an index that was given by hand gives InSb (gap: HSE06, wavelength: 365, period: 100, width: 30, height: 150) (remark: with an index that was given by hand) a wire-grid PER at 365 nm of 40.5 dB, a WGP transmittance at 365 nm of 62 %, a refractive index n of the film at 365 nm of 3.50 and an extinction coefficient k of the film at 365 nm of 2.29.